r²SCAN+rVV10 predicts that Y3Bi4O8Cl5 [P4mm] has a holes' distance to the next band at their edge of 1.14 eV and a holes' least distance to the next band, among the states near their edge of 0.99 eV.